Simulation summary

Compound	Case	Method	Remark	Initial-state part of the O 1s shift (relative to the substrate's own line) [eV]
hydroxylated (0001) surface of hexagonal La₂O₃ with 10.0 OH groups per nm²	surface O atom (bonded to H and 2 La, and to Hf of the adsorbate; 0.2 Å above the adsorbate-free surface's top heavy atom) beside the adsorbed product of the step O-Hf(NEtMe)3* + H2O → O-Hf(NEtMe)2(OH)* + HNEtMe (earlier: Hf(NEtMe)4 binds at O-H and loses NEtMe as HNEtMe), coverage 0.83 × 10¹⁴ cm⁻²	r2SCAN ΔSCF on r2SCAN+rVV10 geometries	its lab check passed, but had no case like this; one of several forms of this termination; the surface is metastable, as it has a lower form; the substrate's O line converged slowly; the product may have lower forms	1.69
(111) facet of In₂O₃ in the bixbyite structure, hydroxylated to 3.4 bridging OH per nm²	O atom (in HO2; bonded to O, and to 2 In of the surface) of the adsorbed product of the step OH* + H2O2 → OOH* + H2O, coverage 0.56 × 10¹⁴ cm⁻²	r2SCAN ΔSCF on r2SCAN+rVV10 geometries	the product may have lower forms	1.70